{"formula": "monoclinic Mg3ScZr2", "sg": "C2/m, #12", "case": "Hf atom occupying a Zr lattice site (HfZr) (next to 3 Mg, 3 Sc and 6 Zr), sublattice concentration 1/12", "xc": "DFT-HSE06", "electronic density of states near the Fermi level (within about 0.4 eV) [states/eV per atom]": 0.722}
{"formula": "hexagonal TaWS2Te2", "sg": "P-6m2, #187", "case": "P atom occupying a Te lattice site (PTe), sublattice concentration 1/8", "xc": "optB88-vdW", "electronic density of states near the Fermi level (within about 0.4 eV) [states/eV per atom]": 0.553}
{"formula": "WReSe4", "sg": "Pmmn", "xc": "DFT-r2SCAN", "electronic density of states near the Fermi level (within about 0.4 eV) [states/eV per atom]": 0.367}
{"formula": "triclinic Ni3Fe2Pt", "sg": "P1, #1", "xc": "DFT-PBEsol", "electronic density of states near the Fermi level (within about 0.4 eV) [states/eV per atom]": 1.017, "DOS spin polarization near EF [%]": -47.68, "largest single-site spin moment (m_max) [μB]": 2.703}
{"formula": "cubic Cr23C6", "sg": "Fm-3m, #225", "case": "Au atom occupying a Cr lattice site (AuCr) (4-fold site), sublattice concentration 1/23", "xc": "DFT-r2SCAN", "electronic density of states near the Fermi level (within about 0.4 eV) [states/eV per atom]": 0.799}
{"formula": "monoclinic yttrium monocarbide (YC)", "sg": "C2/m, #12", "case": "neutral H interstitial (H_i), 24-atom supercell", "xc": "DFT-PBEsol", "electronic density of states near the Fermi level (within about 0.4 eV) [states/eV per atom]": 0.473}
{"formula": "delta-Pd2Al3", "sg": "P-3m1, #164", "case": "As atom occupying an Al lattice site (AsAl) (11-fold site), sublattice concentration 1/27", "xc": "HSEsol", "electronic density of states near the Fermi level (within about 0.4 eV) [states/eV per atom]": 0.201}
{"formula": "tetragonal La2CuIn7", "sg": "P4mm, #99", "case": "neutral In-site vacancy (VIn) (site 3 of 5), 30-atom supercell", "xc": "SOGGA", "electronic density of states near the Fermi level (within about 0.4 eV) [states/eV per atom]": 0.411}
{"formula": "Ru4Ir", "sg": "P-6m2", "xc": "PBEsol+SOC", "electronic density of states near the Fermi level (within about 0.4 eV) [states/eV per atom]": 0.843}
{"formula": "Ni4AgIn", "sg": "F-43m", "case": "Au substituting for Ag, 1 in 4", "xc": "DFT-HSE06", "remark": "not the ground state; doubtful", "electronic density of states near the Fermi level (within about 0.4 eV) [states/eV per atom]": 0.629}
{"formula": "δ′-dititanium nitride", "case": "F atom occupying a N lattice site (FN), sublattice concentration 1/10", "xc": "DFT-r2SCAN", "electronic density of states near the Fermi level (within about 0.4 eV) [states/eV per atom]": 0.516}
{"formula": "Zr2Pd9Ge", "sg": "P4/mmm", "case": "neutral Zr-on-Pd antisite (site 4 of 4), 24-atom cell", "xc": "DFT-PBEsol", "electronic density of states near the Fermi level (within about 0.4 eV) [states/eV per atom]": 0.362}
{"formula": "Sc2Pt5Ge", "sg": "Pbam", "xc": "MS-B86bl", "electronic density of states near the Fermi level (within about 0.4 eV) [states/eV per atom]": 0.546}
{"formula": "orthorhombic ordered SrAu2Ga1.5Al0.5", "sg": "C222, #21", "xc": "DFT-HSE06", "electronic density of states near the Fermi level (within about 0.4 eV) [states/eV per atom]": 0.372}
{"formula": "rhombohedral Mn3Fe3Ni", "sg": "R3m, #160", "case": "neutral Fe-site vacancy (VFe) (next to 6 Fe, 5 Mn and 3 Ni), 28-atom supercell", "xc": "DFT-r2SCAN", "remark": "doubtful: the cell may not be fully relaxed", "electronic density of states near the Fermi level (within about 0.4 eV) [states/eV per atom]": 0.755, "DOS spin polarization near EF [%]": -46.60, "net spin magnetization integrated over the cell [μB]": 75.64, "largest single-site spin moment (m_max) [μB]": 3.697}
{"formula": "Ni3In", "sg": "Pm-3m", "case": "Ru substituting for In, 25% Ru", "xc": "DFT-PBEsol", "electronic density of states near the Fermi level (within about 0.4 eV) [states/eV per atom]": 1.172, "DOS spin polarization near EF [%]": -9.43, "net spin magnetization integrated over the cell [μB]": 2.813, "largest single-site spin moment (m_max) [μB]": 0.740}
{"formula": "hexagonal BaFeO3", "xc": "AM05", "electronic density of states near the Fermi level (within about 0.4 eV) [states/eV per atom]": 0.241, "DOS spin polarization near EF [%]": -67.54, "largest single-site spin moment (m_max) [μB]": 3.549}
{"formula": "tetragonal ordered Hf0.5Zr0.5Au", "sg": "P4mm, #99", "xc": "OFR2", "electronic density of states near the Fermi level (within about 0.4 eV) [states/eV per atom]": 0.507}
{"formula": "Hf3Zr2N5", "sg": "Cm", "case": "neutral Hf-on-Zr antisite (site 1 of 2), 30-atom cell", "xc": "DFT-PBEsol", "electronic density of states near the Fermi level (within about 0.4 eV) [states/eV per atom]": 0.337}
{"formula": "tetragonal Co2ZrSi2", "sg": "I4/mmm, #139", "case": "Ir atom occupying a Co lattice site (IrCo), Ir doping level: 10%", "xc": "DFT-r2SCAN", "electronic density of states near the Fermi level (within about 0.4 eV) [states/eV per atom]": 0.476}
{"formula": "trigonal Zr3SSe3Te2", "sg": "P3m1, #156", "case": "Sb atom occupying a Te lattice site (SbTe) (site 1 of 2), sublattice concentration 1/8", "xc": "rVV10", "electronic density of states near the Fermi level (within about 0.4 eV) [states/eV per atom]": 0.301}
{"formula": "orthorhombic Hf5ZrFeSn2", "sg": "Amm2, #38", "xc": "DFT-r2SCAN", "electronic density of states near the Fermi level (within about 0.4 eV) [states/eV per atom]": 0.816, "ΔH_mix relative to Zr6FeSn2 (P-62m) and Hf6FeSn2 (P-62m) [meV atom⁻¹]": 12.38}
{"formula": "tetragonal U2Fe2Sn", "sg": "P4/mbm, #127", "case": "In atom occupying a Sn lattice site (InSn), In doping level: 16.7%", "xc": "LDA+SOC", "remark": "doubtful: the average over energy may be far from the value at the Fermi level itself, and can even change the other way", "electronic density of states near the Fermi level (within about 0.4 eV) [states/eV per atom]": 1.584}
{"formula": "orthorhombic Pd4Cu", "sg": "Fmmm, #69", "xc": "DFT-PBEsol", "electronic density of states near the Fermi level (within about 0.4 eV) [states/eV per atom]": 1.419, "Voigt–Reuss–Hill shear modulus [GPa]": 53.23, "Young's modulus E in the Hill approximation [GPa]": 146.5, "Poisson's ratio (Hill)": 0.376, "polycrystalline P-wave velocity [km s⁻¹]": 4.794, "S-wave velocity of the polycrystalline material [km s⁻¹]": 2.137}
{"formula": "Ca2AgZn4Ge3", "sg": "P-4m2", "xc": "HSE03", "electronic density of states near the Fermi level (within about 0.4 eV) [states/eV per atom]": 0.229}
{"formula": "tetragonal Np2Pd2In", "sg": "P4/mbm, #127", "case": "Sn atom occupying an In lattice site (SnIn), sublattice concentration 1/6", "xc": "DFT-r2SCAN", "remark": "not the ground state; doubtful: the cells may be in different spin or electronic states, so their differences needn't come from the stated change", "electronic density of states near the Fermi level (within about 0.4 eV) [states/eV per atom]": 0.867, "DOS spin polarization near EF [%]": 40.15, "net spin magnetization integrated over the cell [μB]": 47.09}
{"formula": "monoclinic Sr2PdZn5", "sg": "P21/m, #11", "case": "Ni atom occupying a Zn lattice site (NiZn) (3-fold site), sublattice concentration 1/20", "xc": "HSE03", "electronic density of states near the Fermi level (within about 0.4 eV) [states/eV per atom]": 0.428}
{"formula": "trigonal Ba3Ti2MoO9", "sg": "P-3m1, #164", "xc": "mBEEF", "electronic density of states near the Fermi level (within about 0.4 eV) [states/eV per atom]": 0.295}
{"formula": "Ni6In2N", "sg": "Fm-3m", "case": "neutral Ni vacancy, 36-atom cell", "xc": "HSEsol", "remark": "doubtful: the average over energy may be far from the value at the Fermi level itself, and can even change the other way", "electronic density of states near the Fermi level (within about 0.4 eV) [states/eV per atom]": 0.335}
{"formula": "HfTi3Cu2", "sg": "P4mm", "case": "neutral Ti vacancy (12-fold site), 24-atom cell", "xc": "DFT-r2SCAN", "electronic density of states near the Fermi level (within about 0.4 eV) [states/eV per atom]": 0.853}
{"formula": "hexagonal YCo3Cu2", "sg": "P6/mmm, #191", "xc": "DFT-PBEsol", "electronic density of states near the Fermi level (within about 0.4 eV) [states/eV per atom]": 0.918, "DOS spin polarization near EF [%]": -50.92, "largest single-site spin moment (m_max) [μB]": 1.334}
{"formula": "tetragonal Co11NiZn4C2", "sg": "I4mm, #107", "xc": "optPBE-vdW", "electronic density of states near the Fermi level (within about 0.4 eV) [states/eV per atom]": 1.124, "DOS spin polarization near EF [%]": -58.89, "largest single-site spin moment (m_max) [μB]": 1.492}